Computed values

compound  space group  method  E_f [eV per atom]
Na₃VOS₃  Cmc2₁, #36  r²SCAN  -1.57
Li₂CaMgF₆  I4₁/acd, #142  r²SCAN  -3.66